Cd$_{3}$PtGa$_{3}$Ge$_{2}$ in P$\bar{6}$2m (at 9 GPa) was studied in HSEsol, where its calculated band gap E$_{g}$ equals 0.00 eV.

Within HSE06 hybrid DFT, Ta$_{3}$Nb$_{4}$ in I4/mmm is found to have a DOS near E$_{F}$ (about ±0.2 eV) of 1.139 states/eV per atom.

Within r2SCAN meta-GGA, SnIrF$_{6}$ in R$\bar{3}$ is found to have a crystallographic density D$_{x}$ of 6.274 g/cc, a mean nearest-neighbor separation of 2.040 Å, a cell parameter a of 5.144 Å, a unit-cell edge length c of 14.72 Å and a ⟨d⟩ from the Sn site to its 6 NNs of 2.146 Å.

C$_{14}$H$_{12}$N$_{2}$S$_{4}$ in P$\bar{1}$ was studied in rVV10 (remark: doubtful: the cell isn't fully relaxed), where its atomic volume equals 11.0 A^3/atom.

Y3Co3Ge in Cmcm was studied in r2SCAN meta-GGA, where its crystallographic density D$_{x}$ equals 6.646 g/cc, its mean nearest-neighbor separation equals 2.553 Å, its cell parameter a equals 4.037 Å, its unit-cell edge length c equals 12.66 Å and its ⟨d⟩ from the Ge site to its 4 NNs equals 2.469 Å.

BaZrN$_{2}$ in R$\bar{3}$m was studied in r2SCAN+rVV10, where its DOS near E$_{F}$ (about ±0.2 eV) equals 0.085 states/eV per atom.

Within r2SCAN+rVV10, C$_{7}$H$_{5}$Br$_{2}$NO$_{2}$ in P$\bar{1}$ (-2% uniaxial strain along [001]) (remark: doubtful) is found to have a m$_{e}$* of 5.39 m_e.

Within DFT-LDA, Pb$_{4}$Si$_{3}$ in R3m (on the lattice of Sn4Si3) is found to have a DOS near E$_{F}$ (about ±0.4 eV) of 0.224 states/eV per atom.

magnesium antimonate in C2/m was studied in CHGNet 0.3.0+D3(BJ) (machine-learned potential), where its lowest optical phonon frequency at Γ (imaginary shown as negative) equals -42.13 cm⁻¹.

Within r2SCAN meta-GGA, LuAuPd$_{4}$ in F$\bar{4}$3m is found to have an atomic volume of 17.0 A^3/atom.

Within HSE06 hybrid DFT, Na$_{2}$Ga$_{2}$GeSn in P$\bar{6}$m2 (remark: doubtful) is found to have a DOS near E$_{F}$ (about ±0.2 eV) of 0.354 states/eV per atom.

PtCoGeSi in P4mm was studied in rSCAN, where its calculated band gap E$_{g}$ equals 0.00 eV.

ZrCo5 in P6/mmm was studied in WC (remark: doubtful: it includes the strain energy of another functional's geometry), where its ΔH$_{f}$ equals -0.13 eV atom⁻¹.

TlSe-type InGaSe2 in I4/mcm (+2.4% uniaxial strain along [110]) was studied in HSE06 hybrid DFT, where its atomic volume equals 26.6 A^3/atom.

Pt5Ni7 in P2 was studied in MACE-MPA-0 (machine-learned potential), where its Hill shear modulus equals 80.55 GPa, its isotropic Young's modulus in the Voigt–Reuss–Hill (VRH) scheme equals 215.4 GPa, its Poisson's ratio (Voigt–Reuss–Hill average) equals 0.337, its polycrystalline longitudinal elastic wave velocity v$_{l}$ equals 4.740 km/s, its v$_{t}$ (polycrystal) equals 2.349 km/s and its Debye temperature derived from elastic moduli equals 332.6 K.

Na2InAlTe4 in I-4 was studied in LDA+SOC, where its harmonic average of the effective mass of holes over crystal directions equals 0.351 m_e.

Within rev-vdW-DF2, Bi$_{2}$Sb$_{2}$O$_{3}$ in R$\bar{3}$m is found to have a ΔH$_{f}$ of -0.75 eV atom⁻¹.

Cs$_{3}$RbGa$_{4}$H$_{4}$ in Pm was studied in HSE06 hybrid DFT, where its calculated band gap E$_{g}$ equals 0.00 eV.

SrLa$_{2}$PbO$_{6}$ in R$\bar{3}$ was studied in r2SCAN meta-GGA, where its harmonic average of the effective mass of holes over crystal directions equals 1.145 m_e, its Hill shear modulus equals 43.20 GPa, its isotropic Young's modulus in the Voigt–Reuss–Hill (VRH) scheme equals 110.9 GPa, its C11 equals 187.9 GPa and its C12 equals 86.33 GPa.

K$_{5}$AgO$_{2}$Te in P4/mmm was studied in HSE06 hybrid DFT, where its crystallographic density D$_{x}$ equals 2.828 g/cc, its mean nearest-neighbor separation equals 2.571 Å, its cell parameter a equals 5.378 Å, its unit-cell edge length c equals 9.399 Å and its ⟨d⟩ from the Te site to its 12 NNs equals 3.668 Å.

Cs$_{4}$K$_{2}$SbP in P$\bar{6}$m2 (+2% uniaxial strain along [0001]) was studied in PET-OMAD-S+D3(BJ) (machine-learned potential), where its E(ε) − E(0) equals 1.396 meV/atom and its uniaxial stress (+ tensile, − compressive) equals 0.527 GPa.

Within rVV10, C34H28N4 in C2/m (at 3 GPa) (remark: without LO-TO splitting) is found to have a maximum zone-center phonon frequency (no LO-TO splitting) of 3191 cm⁻¹.

SrCoPdO$_{6}$ in P312 was studied in BEEF-vdW, where its magnetization M equals 0.33 μB per atom.

HfTiFe$_{3}$As$_{2}$ in R3m was studied in revTPSS, where its median of the optical transition energies equals 2.387 eV.